{"formula": "HfO2", "sg": "Pca21", "case": "Sr on Hf's site, net spin 1 μB at charge -1 and 0 μB at charge -2", "xc": "HSE06", "remark": "one charge is never the lowest (negative U); from an extrapolated curve; such values missed their lab check", "energy released on relaxing charge state -1 from the equilibrium geometry of charge state -2 to its own [eV]": 1.23, "Huang-Rhys parameter for charge state -1, from the relaxed geometry of charge state -2": 36}